| Crystal | Symmetry | Functional | Direction-averaged hole mass [m₀] |
|---|---|---|---|
| Bi2Sn2Te5 | P-3m1 | r²SCAN+rVV10, averaged at 300 K | 0.31 |
| bismuth magnesium oxide (Bi₂MgO₅) | Pbca | r²SCAN, averaged at 300 K, over all directions | 6.90 |
| orthorhombic SrSnO3 | Pnma | r²SCAN, averaged at 300 K, over all directions | 2.06 |
| BeB₂C₂ | Pmmn | r²SCAN, averaged at 300 K, over all directions | 0.73 |
| praseodymium stannate (Pr₂Sn₂O₇) | Fd3̄m | r²SCAN, averaged at 300 K, over all directions | 2.01 |
| indium selenide (In₆Se₇) | P2₁/m | r²SCAN, without spin-orbit coupling, averaged at 300 K, over all directions | 0.44 |
| potassium stannate (K₂SnO₃) | Pnma | r²SCAN, averaged at 300 K, over all directions | 6.28 |
| ullmannite-type BiIrSe | - | r²SCAN, averaged at 300 K, over all directions | 0.41 |
| strontium yttrium selenide (SrY₂Se₄) | Pnma | r²SCAN+rVV10, averaged at 300 K | 0.74 |
| stannite-type silver zinc tin sulfide | - | r²SCAN+rVV10, averaged at 300 K | 0.86 |
| In2Ge2O7 | Fd-3m | r²SCAN, averaged at 300 K, over all directions | 4.03 |